First-principles data

monoclinic HfO$_{2}$ (P2$_{1}$/c, #14), interstitial Ag, charge 0, spin 1/2, about C1 symmetry, nucleus: Hf with 7 O at 2.03 to 2.30 Å, 4.36 Å from the atom with the most spin
functional: hybrid DFT (HSE06)
remark: hardly checked against measurements for such a metal; this charge is never the stable one; the orbital term is left out, and may be large; the isotropic part lacks core polarization
¹⁷⁷Hf Fermi contact hyperfine interaction: 38.0 MHz
¹⁷⁷Hf anisotropic hyperfine parameter b (A∥ = a + 2b): 1.06 MHz